| formula | symmetry | case | theory | remark | result | observed |
|---|---|---|---|---|---|---|
| Mn2Ge | P63/mmc | +1% biaxial strain in the (0001) plane, other dimensions held | HSE06 hybrid DFT | doubtful | lowest optical phonon at the zone centre (negative if imaginary) 62.70 cm⁻¹ | - |
| Na2PtI6 | No. 148 | -3% uniaxial strain along [11-20] | DFT-LDA | - | calculated smallest direct gap 1.226 eV | - |
| BeO | No. 136 | +3% uniaxial strain along [100] | HSE06 hybrid DFT | - | calculated band gap 9.02 eV | unstrained BeO (P63mc): band gap = 10.6 eV |
| RuAl2 | No. 70 | - | HSE06 hybrid DFT | - | volume 13.6 Å³ per atom | - |
| Cs4AuBr3 | Cmmm | - | GAM | - | volume 51.6 Å³ per atom | - |
| Ga4In2PSb5 | No. 156 | - | SG4 | - | elastic constant C44 22.36 GPa; Poisson's ratio (Hill average) 0.288; Vickers hardness (empirical estimate) 3.748 GPa; longitudinal speed of sound in a polycrystal 3.893 km/s; transverse speed of sound in a polycrystal 2.126 km/s; elastic Debye temperature 229.9 K | - |
| BaAuGe | No. 187 | - | OFR2 | - | formation energy -0.69 eV per atom | - |
| AgAlSeTe | No. 24 | - | DFT-LDA | - | hole mass (harmonic mean over directions) 0.292 m_e | - |
| Sc4As3S | No. 65 | +1% biaxial strain in the (001) plane | r2SCAN meta-GGA | - | volume 20.1 Å³ per atom | - |
| AlGa3SiO8 | No. 8 | - | r²SCAN+D3(BJ)-ATM | - | calculated band gap 3.78 eV | - |
| K2RuO2Cl4 | I4/mmm | - | AM05 | - | formation energy -1.33 eV per atom | - |
| Rb2NaGaI4 | P2/m | - | r2SCAN meta-GGA | without LO-TO splitting | highest zone-center phonon 122 cm⁻¹ | - |
| Ba3Au2Zn2As4 | No. 164 | +3% uniaxial strain along [1-100] | BLYP | - | volume 28.9 Å³ per atom | - |
| Ba2SeS2 | No. 12 | - | DFT (PBEsol) | - | mean distance from Se to its nearest neighbour 2.568 Å; mean distance from S to its nearest neighbour 2.568 Å | - |
| MgZrNi2 | No. 123 | - | SevenNet-l3i5 (machine-learned potential) | - | lowest optical phonon at the zone centre (negative if imaginary) 113.4 cm⁻¹ | - |
| TaNbV3 | Cm | at 9 GPa | HSE06 hybrid DFT | - | volume 14.5 Å³ per atom | - |